| Formula | Space group | Theory | Remark | E$_{form}$ [eV per atom] |
|---|---|---|---|---|
| SnV$_{4}$CGe$_{4}$ | No. 119 | DFT (r2SCAN) | - | 0.30 |
| HfTi$_{2}$Zn$_{2}$Al$_{2}$ | No. 12 | r²SCAN-L | doubtful: it includes the strain energy of another functional's geometry | -0.32 |